- gas-phase dissociation tBuI⁺ → tBu + I⁺, parent molecule: tert-butyl iodide: ωB97M-V//ωB97X-D3(BJ) (remark: not checked against measurements) ΔE_diss(0 K) 3.78 eV